Simulation summary

crystal & space group & system & method & result & measured \\
\hline
rhombohedral ordered Hf0.75Ti0.25N(10-11) surface & R-3m & N-terminated, with N, Hf and Hf beneath and, on the other side, N-terminated, with Hf and Ti beneath & r2SCAN & mean surface energy 2.45 J/m²; mean tensile surface stress averaged over directions 0.3 N/m & - \\
hexagonal Nb3RuS6(10-11) surface & P6322 & S-terminated, with Nb, S, S, Nb, S, S, Nb, S and Ru beneath and, on the other side, S-terminated, with Nb, S, S, Nb, S and Ru beneath & r2SCAN & mean surface energy 1.53 J/m²; mean tensile surface stress averaged over directions 0.7 N/m & - \\
cubic Al13Mn4Si4(110) surface & F-43m & MnAl4-terminated, with Si beneath and, on the other side, Mn2Al5Si2-terminated, with MnAl4 beneath & r2SCAN & mean surface energy 1.39 J/m²; mean tensile surface stress averaged over directions 1.1 N/m & - \\
kesterite Cu2ZnSnSe4 & I-4 & (001) surface, ending in 2 Se over CuZn and, on the other side, ending in CuSn over 2 Se & r2SCAN & mean surface energy 0.80 J/m²; mean tensile surface stress averaged over directions 0.9 N/m & - \\
cubic PdSiSr(111) surface & P213 & Sr-terminated, with Pd beneath and, on the other side, Si-terminated, with 3 Pd beneath & r2SCAN & mean surface energy 1.17 J/m²; mean tensile surface stress averaged over directions 0.6 N/m & - \\
orthorhombic SiTe2Y3(011) surface & Immm & terminated by half a layer of Te, with Y beneath & r2SCAN+rVV10 & mean surface energy 1.04 J/m²; mean tensile surface stress averaged over directions 0.7 N/m & - \\
tetragonal BaBi2OSr3(101) surface & I4mm & terminated by half a layer of SrO, with Sr beneath and, on the other side, terminated by half a layer of SrO, with Ba beneath & r2SCAN+rVV10 & mean surface energy 0.80 J/m²; mean tensile surface stress averaged over directions 0.3 N/m & - \\
tetragonal SiZr8(101) surface & I4/mmm & terminated by 3 Zr, with 3 Zr beneath and, on the other side, Zr2Si-terminated, with 3 Zr beneath & r2SCAN & mean surface energy 1.77 J/m²; mean tensile surface stress averaged over directions 1.7 N/m & - \\
hexagonal WSi2 & P6222 & (10-10) surface, ending in W over 2 Si and, on the other side, ending in 2 Si over Si & r2SCAN & mean surface energy 2.40 J/m²; mean tensile surface stress averaged over directions 3.5 N/m & - \\
orthorhombic Cu3Si (tricopper silicide) & Pmmn & (010) surface, CuSi-terminated, with 2 Cu beneath and, on the other side, terminated by 2 Cu, with CuSi beneath & r2SCAN & mean surface energy 1.51 J/m²; mean tensile surface stress averaged over directions 0.9 N/m & - \\
cubic La6Mg23Sb(100) surface & Fm-3m & terminated by 4 Mg, with 4 Mg and La beneath and, on the other side, La4Mg3Sb-terminated, with 4 Mg beneath & r2SCAN & mean surface energy 0.85 J/m²; mean tensile surface stress averaged over directions 0.6 N/m & - \\
SrAu3Ga4 & P4/mmm & (001) surface, ending in Sr over Au and, on the other side, ending in Au over 2 Ga, Au and 2 Ga & r2SCAN & mean surface energy 1.03 J/m²; mean tensile surface stress averaged over directions -0.3 N/m & - \\
tetragonal BaGaInMg2(001) surface & I4mm & terminated by half a layer of Ba, with Ga beneath and, on the other side, terminated by half a layer of Ba, with In beneath & r2SCAN & mean surface energy 0.87 J/m²; mean tensile surface stress averaged over directions 0.1 N/m & - \\
orthorhombic Ba3O(010) surface & Cmme & Ba-terminated, with O beneath and, on the other side, Ba-terminated, with Ba and O beneath & r2SCAN+rVV10 & mean surface energy 0.29 J/m²; mean tensile surface stress averaged over directions 0.2 N/m & - \\
stannite copper cadmium germanium selenide(110) surface & - & Se-terminated, with 2 Cu beneath and, on the other side, CdGeSe2-terminated, with Se beneath & r2SCAN & mean surface energy 0.48 J/m²; mean tensile surface stress averaged over directions 0.5 N/m & - \\
cubic Bi4La3Pt3(110) surface & I-43d & terminated by 2 Bi, with LaPt beneath and, on the other side, LaPt-terminated, with Bi beneath & r2SCAN+rVV10 & mean surface energy 1.06 J/m²; mean tensile surface stress averaged over directions 0.7 N/m & - \\
4H-Ag & P63/mmc & (0001) surface, ending in Ag over Ag & r2SCAN & mean surface energy 0.91 J/m²; mean tensile surface stress averaged over directions 1.1 N/m & Ag (Fm-3m): mean surface energy = 1.1 J/m² (solid-vapour, at the melting point) \\
tetragonal InNi4Sb3Sr2(001) surface & P-4m2 & Sr-terminated, with Sb beneath and, on the other side, Ni-terminated, with InSb beneath & r2SCAN & mean surface energy 1.06 J/m²; mean tensile surface stress averaged over directions -0.5 N/m & - \\
trigonal AgAs2LaZn(10-12) surface & P3m1 & As-terminated, with Zn beneath and, on the other side, As-terminated, with Ag beneath & r2SCAN & mean surface energy 0.57 J/m²; mean tensile surface stress averaged over directions 0.1 N/m & - \\
SrIn2Se4 & Fddd & (010) surface, ending in half a plane of Sr over Se, In2Se2, Se, Sr and Se & r2SCAN+rVV10 & mean surface energy 0.55 J/m²; filled surface states above valence top 0.44 eV; mean tensile surface stress averaged over directions -0.2 N/m & - \\
CoSn2 & I4/mcm & (110) surface, ending in 2 Sn over Sn and, on the other side, ending in Sn over 2 Co & r2SCAN & mean surface energy 0.74 J/m²; mean tensile surface stress averaged over directions 1.4 N/m & - \\
cubic AlFeRu2(111) surface & Fm-3m & Al-terminated, with Ru beneath and, on the other side, Ru-terminated, with Fe beneath & r2SCAN & mean surface energy 3.11 J/m²; mean tensile surface stress averaged over directions 1.7 N/m & - \\
Ge5Si11 & P1 & (001) surface, ending in half a plane of Ge over Si, Ge and Ge and, on the other side, ending in half a plane of Ge over Si, Ge and Si & r2SCAN & mean surface energy 1.43 J/m²; empty surface states below conduction bottom 0.54 eV; mean tensile surface stress averaged over directions 1.9 N/m & - \\
cubic BInLa3(100) surface & Pm-3m & La2B-terminated, with LaIn beneath and, on the other side, LaIn-terminated, with La2B beneath & r2SCAN & mean surface energy 0.72 J/m²; mean tensile surface stress averaged over directions 0.5 N/m & - \\
hexagonal rhenium diboride(10-11) surface & - & B-terminated, with Re beneath and, on the other side, B-terminated, with B beneath & r2SCAN & mean surface energy 3.93 J/m²; mean tensile surface stress averaged over directions 0.8 N/m & - \\
NdMgGa & P-62m & (10-10) surface, ending in Ga over Nd and, on the other side, ending in Mg over NdMgGa & r2SCAN & mean surface energy 1.26 J/m²; mean tensile surface stress averaged over directions 0.7 N/m & - \\
cubic Laves phase Fe2Lu(110) surface & - & terminated by half a layer of Fe, with LuFe beneath & r2SCAN & mean surface energy 1.83 J/m²; mean tensile surface stress averaged over directions 0.7 N/m & - \\
Zr5Sn3Se & P63/mcm & (10-10) surface, ending in Zr over Zr and Sn and, on the other side, ending in ZrSnSe over Zr & r2SCAN & mean surface energy 1.59 J/m²; mean tensile surface stress averaged over directions 1.1 N/m & - \\
C15 Ni2Zr(110) surface & - & Ni-terminated, with ZrNi beneath and, on the other side, ZrNi-terminated, with Ni beneath & r2SCAN & mean surface energy 2.23 J/m²; mean tensile surface stress averaged over directions 1.0 N/m & - \\
HfTi3N4 & Pm-3m & (100) surface, ending in HfTiN2 over Ti2N2 and, on the other side, ending in Ti2N2 over HfTiN2 & r2SCAN & mean surface energy 1.51 J/m²; mean tensile surface stress averaged over directions 3.6 N/m & - \\
LaNi4Sn & Cmmm & (110) surface, ending in half a plane of Ni over NiSn and, on the other side, ending in half a plane of Ni over LaNi & r2SCAN & mean surface energy 1.51 J/m²; mean tensile surface stress averaged over directions 1.9 N/m & - \\
orthorhombic CSiZr3(010) surface & Cmcm & terminated by 2 Zr, with Zr beneath and, on the other side, terminated by 2 Si, with 2 Zr beneath & r2SCAN & mean surface energy 2.25 J/m²; mean tensile surface stress averaged over directions 0.4 N/m & - \\